Simulation summary

- Cd₅LiPd₂ (space group Cmmm, #65): PET-OMat-S (machine-learned potential) formation enthalpy -0.30 eV per atom
- PbCs₂Cl₂At₂ (space group I4/mmm, #139), pressurized to 6 GPa: HSE12s (remark: without LO-TO splitting) highest-frequency Γ mode without LO–TO splitting 226 cm^-1
- LaRhSn3 (space group I4mm): PBEsol electrical resistivity at 300 K 29.8 μΩ cm
- CoPdNi2 (space group R3m), +2.4% biaxial strain in the (0001) plane: r2SCAN lattice constant a 2.640 Å, c lattice constant 24.27 Å, density 9.616 g/cm3, avg. NN distance r_NN 2.480 Å, d_min(Co–first shell) 2.427 Å, maximum first-shell bond length around cobalt 2.640 Å
- ordered Zr₂Se₀.₅S₀.₅ (space group P-6m2, #187): PBEsol (remark: without LO-TO splitting) highest-frequency Γ mode without LO–TO splitting 323 cm^-1
- ZnRhTi₂ (space group Fm-3m, #225): PET-OMAD-S (machine-learned potential) bulk modulus B_0 155 GPa
- MgHg3STe3 (space group Amm2): PBEsol bulk modulus B_0 43 GPa
- Cr3Si-type RhNb₃, -1% [110] uniaxial strain: optPBE-vdW N(E) within ~0.2 eV of E_F 0.814 states/eV per atom, strain-induced change in total energy 1.161 meV/atom, axial stress under uniaxial loading (tensile positive) -1.932 GPa
- NbCrSr₂O₆ (space group C2/m, #12): MACE-MPA-0 (machine-learned potential) (remark: not the ground state) lowest q = 0 optical phonon frequency ν_opt (minus sign if imaginary) 42.95 cm^-1
- Ir₃Ge (space group I4/mcm, #140): LDA N(E) within ~0.4 eV of E_F 0.624 states/eV per atom
- Cu3AlNi2 (space group P3m1), on the lattice of Ru3AlNi2: PBEsol N(E) within ~0.2 eV of E_F 0.794 states/eV per atom, spin polarisation of the electronic states near the Fermi level -29.71 %, maximum site-projected spin moment 0.344 μ_B
- PtPdSn (space group C2/m): PBEsol lowest q = 0 optical phonon frequency ν_opt (minus sign if imaginary) 49.80 cm^-1